decomposition of surface-bound BHOH to surface-bound BOH and hydrogen adatom on Mo(111) / harmonic transition-state theory on RPBE//rev-vdW-DF2 / log10 of the forward rate constant in s⁻¹ at 200 °C: 11.1 / log10 of the forward rate constant in s⁻¹ at 300 °C: 11.5 / log10 of the forward rate constant in s⁻¹ at 400 °C: 11.7 / log10 of the reverse rate coefficient in s⁻¹ per surface site at 300 °C, for unit coverages of the reacting species: 10.0
H-elimination step cyclo[CCH(O)CH₂CH₂CCHCH₂CH]* → cyclo[CCH(O)CH₂CH₂CCHCHCH]* + H* on an Rh(211) slab / harmonic transition-state theory on r²SCAN+rVV10//rev-vdW-DF2 (remark: the same calculation in rev-vdW-DF2 missed its lab check on barriers; the slab's lower magnetic state isn't used) / log10 of the forward rate constant in s⁻¹ at 200 °C: 9.2 / log10 of the forward rate constant in s⁻¹ at 300 °C: 9.8 / log10 of the forward rate constant in s⁻¹ at 400 °C: 10.3 / log10 of the reverse rate coefficient in s⁻¹ per surface site at 300 °C, for unit coverages of the reacting species: 2.0
dissociation of adsorbed SiCl₂OC(CH₃)(CHC(CH₃)(O)) into adsorbed SiClOC(CH₃)(CHC(CH₃)(O)) and an adsorbed Cl atom on the Co/Si-terminated (100) surface of CoSi / harmonic transition-state theory on RPBE//rev-vdW-DF2 / log10 of the forward rate constant in s⁻¹ at 200 °C: 7.6 / log10 of the forward rate constant in s⁻¹ at 300 °C: 8.6 / log10 of the forward rate constant in s⁻¹ at 400 °C: 9.3 / log10 of the reverse rate coefficient in s⁻¹ per surface site at 300 °C, for unit coverages of the reacting species: 13.1
surface reaction SiH₂OCH(CH₂N(CH₃)₂)(CH₃)(ads) → dmap(ads) + SiH₂(ads) on Cu(111), dmap: 1-dimethylamino-2-propoxide / harmonic transition-state theory on optB88-vdW//rev-vdW-DF2 (remark: the same calculation in rev-vdW-DF2 missed its lab check on barriers) / log10 of the forward rate constant in s⁻¹ at 200 °C: 0.5 / log10 of the forward rate constant in s⁻¹ at 300 °C: 2.6 / log10 of the forward rate constant in s⁻¹ at 400 °C: 4.1 / log10 of the reverse rate coefficient in s⁻¹ per surface site at 300 °C, for unit coverages of the reacting species: 9.2
the reaction Mo(CO)4* → Mo(CO)3* + CO* on Mo/N-terminated β-Mo2N(001) / harmonic transition-state theory on r²SCAN+rVV10//rev-vdW-DF2 (remark: the same calculation in rev-vdW-DF2 missed its lab check on barriers; a bond is so stretched that an adsorbate may be little more than its pieces; a ligand is bound by another atom than usual; the saddle has no imaginary mode on a rigid slab) / log10 of the forward rate constant in s⁻¹ at 200 °C: 7.7 / log10 of the forward rate constant in s⁻¹ at 300 °C: 8.6 / log10 of the forward rate constant in s⁻¹ at 400 °C: 9.2
decomposition of adsorbed SiCl₃OC(CH₃)(CHC(CH₃)(O)) to adsorbed SiCl₂OC(CH₃)(CHC(CH₃)(O)) and an adsorbed chlorine atom on the silicon-terminated (011) surface of PtSi (indexed with b < a < c) / harmonic transition-state theory on r²SCAN+rVV10//rev-vdW-DF2 (remark: the same calculation in rev-vdW-DF2 missed its lab check on barriers; a lower, chelated state may have been missed) / log10 of the forward rate constant in s⁻¹ at 200 °C: 2.4 / log10 of the forward rate constant in s⁻¹ at 300 °C: 4.1 / log10 of the forward rate constant in s⁻¹ at 400 °C: 5.4
the reaction AlHCl2* → AlHCl* + Cl* on Ru(0001) / harmonic transition-state theory on optB88-vdW//rev-vdW-DF2 (remark: the same calculation in rev-vdW-DF2 missed its lab check on barriers; the saddle is mainly another motion than the bond's breaking) / log10 of the forward rate constant in s⁻¹ at 200 °C: 11.3 / log10 of the forward rate constant in s⁻¹ at 300 °C: 11.5 / log10 of the forward rate constant in s⁻¹ at 400 °C: 11.6 / log10 of the reverse rate coefficient in s⁻¹ per surface site at 300 °C, for unit coverages of the reacting species: 9.1 / log10 of the reactive sticking probability at 300 °C: 0.0
elementary step CH₂CH* → CH₂C* + H* over the silicon-terminated (021) facet of C49-phase TiSi₂ (axis convention a < c < b) / harmonic transition-state theory on rev-vdW-DF2 (remark: this method missed its lab check on barriers) / log10 of the forward rate constant in s⁻¹ at 200 °C: 7.2 / log10 of the forward rate constant in s⁻¹ at 300 °C: 8.2 / log10 of the forward rate constant in s⁻¹ at 400 °C: 8.9 / log10 of the reverse rate coefficient in s⁻¹ per surface site at 300 °C, for unit coverages of the reacting species: 9.2
reaction HI* + O* → OH* + I* on Co(0001) / harmonic transition-state theory on rev-vdW-DF2 (remark: this method missed its lab check on barriers; no saddle, as the path falls straight to the products) / log10 of the forward reaction rate per site in s⁻¹ at unit coverages and 200 °C: 12.6 / log10 of the forward reaction rate per site in s⁻¹ at unit coverages and 300 °C: 12.6 / log10 of the forward reaction rate per site in s⁻¹ at unit coverages and 400 °C: 12.6 / log10 of the reverse rate coefficient in s⁻¹ per surface site at 300 °C, for unit coverages of the reacting species: -1.6
the reaction Mo((CH3)3CN)2* → Mo((CH3)3CN)* + (CH3)3CN* on Si-terminated tetragonal MoSi2(112) / harmonic transition-state theory on rev-vdW-DF2 (remark: this method missed its lab check on barriers; the saddle has no imaginary mode on a rigid slab; a much lower path may exist) / log10 of the forward rate constant in s⁻¹ at 200 °C: -0.8 / log10 of the forward rate constant in s⁻¹ at 300 °C: 1.5 / log10 of the forward rate constant in s⁻¹ at 400 °C: 3.1 / log10 of the reverse rate coefficient in s⁻¹ per surface site at 300 °C, for unit coverages of the reacting species: -0.3
the reaction CH3N(CH3)CH2CHN(CH2)CH3* → CH3N(CH3)CH2CHN(CH2)CH2* + H* on Si-terminated NiSi2(111) / harmonic transition-state theory on RPBE//rev-vdW-DF2 (remark: the barrier may be too low, as DFT didn't follow the whole path) / log10 of the forward rate constant in s⁻¹ at 200 °C: 7.2 / log10 of the forward rate constant in s⁻¹ at 300 °C: 8.2 / log10 of the forward rate constant in s⁻¹ at 400 °C: 9.0 / log10 of the reverse rate coefficient in s⁻¹ per surface site at 300 °C, for unit coverages of the reacting species: 5.3
the reaction IrF6* → IrF5* + F* on Ir(111) precovered with 5.8 NH per nm², 1.03 nm² cell / harmonic transition-state theory on optB88-vdW//rev-vdW-DF2 (remark: the same calculation in rev-vdW-DF2 missed its lab check on clean surfaces' barriers; the layer rearranges into a higher form than its reference, and a lower one may exist; may be too fast, as any rise to the separated fragments isn't counted) / log10 of the forward rate constant in s⁻¹ at 200 °C: 6.6 / log10 of the forward rate constant in s⁻¹ at 300 °C: 7.6 / log10 of the forward rate constant in s⁻¹ at 400 °C: 8.3 / log10 of the probability of reaction per impinging gas molecule at 300 °C, provided the layer does not block it: 0.0
decomposition of surface-bound C₂H₂ to surface-bound CHC and hydrogen adatom on W(110) / harmonic transition-state theory on optB88-vdW//rev-vdW-DF2 (remark: the same calculation in rev-vdW-DF2 missed its lab check on barriers) / log10 of the forward rate constant in s⁻¹ at 200 °C: 2.2 / log10 of the forward rate constant in s⁻¹ at 300 °C: 4.2 / log10 of the forward rate constant in s⁻¹ at 400 °C: 5.6 / log10 of the reverse rate coefficient in s⁻¹ per surface site at 300 °C, for unit coverages of the reacting species: 3.5 / log10 of the reactive sticking probability at 300 °C: 0.0
reaction acac* → CH3C(O)CC(CH3)O* + H* on Al-terminated RuAl(100), acac: acetylacetonate / harmonic transition-state theory on rev-vdW-DF2 (remark: this method missed its lab check on barriers) / log10 of the forward rate constant in s⁻¹ at 200 °C: 5.5 / log10 of the forward rate constant in s⁻¹ at 300 °C: 7.1 / log10 of the forward rate constant in s⁻¹ at 400 °C: 8.2 / log10 of the reverse rate coefficient in s⁻¹ per surface site at 300 °C, for unit coverages of the reacting species: 5.3
cleavage of hydrogen from surface-bound AlHCl, with AlCl and H both staying adsorbed, on θ-CuAl₂(001) terminated by aluminum / harmonic transition-state theory on RPBE//rev-vdW-DF2 / log10 of the forward rate constant in s⁻¹ at 200 °C: 6.7 / log10 of the forward rate constant in s⁻¹ at 300 °C: 7.7 / log10 of the forward rate constant in s⁻¹ at 400 °C: 8.5 / log10 of the reverse rate coefficient in s⁻¹ per surface site at 300 °C, for unit coverages of the reacting species: 11.2
the reaction Al(N(CH3)2)F* → Al(N(CH3)2)* + F* on Al-terminated Al3Ti(110) / harmonic transition-state theory on rev-vdW-DF2 (remark: this method missed its lab check on barriers) / log10 of the forward rate constant in s⁻¹ at 200 °C: 2.0 / log10 of the forward rate constant in s⁻¹ at 300 °C: 3.9 / log10 of the forward rate constant in s⁻¹ at 400 °C: 5.2 / log10 of the reverse rate coefficient in s⁻¹ per surface site at 300 °C, for unit coverages of the reacting species: 12.0
reaction SiF* + H* → HF* + Si* on Ni/Si-terminated NiSi(010) (axes b < a < c) / harmonic transition-state theory on RPBE//rev-vdW-DF2 / log10 of the forward reaction rate per site in s⁻¹ at unit coverages and 200 °C: -10.1 / log10 of the forward reaction rate per site in s⁻¹ at unit coverages and 300 °C: -6.0 / log10 of the forward reaction rate per site in s⁻¹ at unit coverages and 400 °C: -3.1 / log10 of the reverse rate coefficient in s⁻¹ per surface site at 300 °C, for unit coverages of the reacting species: 8.1
Nb(CH₃O)(ads) + H(ads) → Nb(ads) + CH₃OH(ads) on Si-terminated NbSi₂(101̄2) / harmonic transition-state theory on RPBE//rev-vdW-DF2 (remark: a much lower path may exist) / log10 of the forward reaction rate per site in s⁻¹ at unit coverages and 200 °C: -15.3 / log10 of the forward reaction rate per site in s⁻¹ at unit coverages and 300 °C: -10.5 / log10 of the forward reaction rate per site in s⁻¹ at unit coverages and 400 °C: -7.1
dissociation of adsorbed TiHNF into adsorbed TiNF and H on the N/Ti-terminated TiN(100) surface / harmonic transition-state theory on optB88-vdW//rev-vdW-DF2 (remark: the same calculation in rev-vdW-DF2 missed its lab check on barriers) / log10 of the forward rate constant in s⁻¹ at 200 °C: -4.6 / log10 of the forward rate constant in s⁻¹ at 300 °C: -1.5 / log10 of the forward rate constant in s⁻¹ at 400 °C: 0.7 / log10 of the reverse rate coefficient in s⁻¹ per surface site at 300 °C, for unit coverages of the reacting species: 7.9
cleavage of iodine from surface-bound Al(CH₃)ClI, with Al(CH₃)Cl and I both staying adsorbed, on Al₃Ta(110) terminated by aluminum / harmonic transition-state theory on r²SCAN+rVV10//rev-vdW-DF2 (remark: the same calculation in rev-vdW-DF2 missed its lab check on barriers) / log10 of the forward rate constant in s⁻¹ at 200 °C: 8.3 / log10 of the forward rate constant in s⁻¹ at 300 °C: 9.1 / log10 of the forward rate constant in s⁻¹ at 400 °C: 9.6 / log10 of the reverse rate coefficient in s⁻¹ per surface site at 300 °C, for unit coverages of the reacting species: 11.4 / log10 of the reactive sticking probability at 300 °C: 0.0
decomposition of surface-bound CH₃NC(CH₃)NC to surface-bound CH₂NC(CH₃)NC and hydrogen adatom on Ni(111) / harmonic transition-state theory on RPBE//rev-vdW-DF2 / log10 of the forward rate constant in s⁻¹ at 200 °C: 3.2 / log10 of the forward rate constant in s⁻¹ at 300 °C: 4.8 / log10 of the forward rate constant in s⁻¹ at 400 °C: 5.9 / log10 of the reverse rate coefficient in s⁻¹ per surface site at 300 °C, for unit coverages of the reacting species: 7.1
reaction Al(CH2CHCH2)(N(CH3)2)2* → Al(N(CH3)2)2* + CH2CHCH2* on Al/Rh-terminated RhAl(110) / harmonic transition-state theory on RPBE//rev-vdW-DF2 / log10 of the forward rate constant in s⁻¹ at 200 °C: 6.9 / log10 of the forward rate constant in s⁻¹ at 300 °C: 8.0 / log10 of the forward rate constant in s⁻¹ at 400 °C: 8.9 / log10 of the reverse rate coefficient in s⁻¹ per surface site at 300 °C, for unit coverages of the reacting species: 2.8 / log10 of the reactive sticking probability at 300 °C: -4.8
reaction Ta((CH3)3CN)(NH)* → Ta((CH3)3CN)N* + H* on N-terminated ε-TaN(10-11) / harmonic transition-state theory on r²SCAN+rVV10//rev-vdW-DF2 (remark: the same calculation in rev-vdW-DF2 missed its lab check on barriers) / log10 of the forward rate constant in s⁻¹ at 200 °C: 3.8 / log10 of the forward rate constant in s⁻¹ at 300 °C: 5.3 / log10 of the forward rate constant in s⁻¹ at 400 °C: 6.4 / log10 of the reverse rate coefficient in s⁻¹ per surface site at 300 °C, for unit coverages of the reacting species: -1.2